Computed values

Within PBEsol, the neutral point defect Cu(i) in InAlP2 [No. 25] (pure-element reservoirs, 24-atom supercell) is found to have a defect formation enthalpy ΔH_f of 1.54 eV.
Within PBEsol, the neutral point defect H(i) in USiS [No. 129] (pure-element reservoirs, 24-atom supercell) is found to have a defect formation enthalpy ΔH_f of 0.18 eV.
The neutral point defect V(Pt) (site 4 of 4) in Mn3Pt5 [No. 10] (32-atom simulation cell, Mn-rich chemical potentials) was studied in MACE-MPA-0 (machine-learned potential), where its defect formation enthalpy ΔH_f equals 1.26 eV.
A neutral Hf-on-Sn antisite (site 1 of 2) in HfZrSn2S8 [I-4m2] (24-atom cell, from the pure elements) was studied in PBEsol, where its defect formation enthalpy ΔH_f equals -2.32 eV.
Within PBEsol, the neutral point defect V(N) (site 4 of 5) in Ti3Cr3CN5 [No. 156] (pure-element reservoirs, 48-atom supercell) (remark: not the ground state; doubtful) is found to have a defect formation enthalpy ΔH_f of 0.35 eV.
The neutral point defect V(B) in Ca3Pt6PdB2 [No. 12] (pure-element reservoirs, 36-atom supercell) was studied in HSE06 (remark: doubtful: it includes the strain energy of another functional's geometry), where its defect formation enthalpy ΔH_f equals 1.42 eV.
The neutral point defect V(Zn) in RhPt2Zn4 [No. 139] (pure-element reservoirs, 28-atom supercell) was studied in HSE06 (remark: doubtful: it includes the strain energy of another functional's geometry), where its defect formation enthalpy ΔH_f equals 2.02 eV.
A neutral C vacancy in Ge7C [R3m] (under -1.6% of biaxial strain in the (111) plane, 32-atom cell, Ge-rich) was studied in PBEsol, where its defect formation enthalpy ΔH_f equals 1.72 eV.
Within LDA, a neutral Al-on-Ga antisite (next to 4 Sb) in Ga4AlAs2Sb3 [Cm] (30-atom cell, from the pure elements) (remark: doubtful: it includes the strain energy of another functional's geometry) is found to have a defect formation enthalpy ΔH_f of -0.08 eV.
Within SOGGA, the neutral point defect V(P) (next to 4 Al) in InAlPSb [No. 160] (pure-element reservoirs, 32-atom supercell) (remark: doubtful: it includes the strain energy of another functional's geometry) is found to have a defect formation enthalpy ΔH_f of 3.03 eV.
The neutral point defect v(Si) in V2MoSi [No. 40] (pure-element reservoirs, 32-atom supercell) was studied in SCAN+rVV10 (remark: doubtful: it includes the strain energy of another functional's geometry), where its defect formation enthalpy ΔH_f equals 5.47 eV.
Within PBEsol, the neutral point defect V(Ta) in Au3TaSe4 [No. 215] (pure-element reservoirs, 32-atom supercell) is found to have a defect formation enthalpy ΔH_f of 4.72 eV.